Computed values

Calculations on monoclinic C14H20Cl2N2Na2O7S2 (C2, no. 5) with r2SCAN+rVV10 yield a VB1–VB2 splitting of 0.00 eV.
Calculations on AgTiO(AsO4) (C2/c) with r²SCAN yield a VB1–VB2 splitting of 0.11 eV.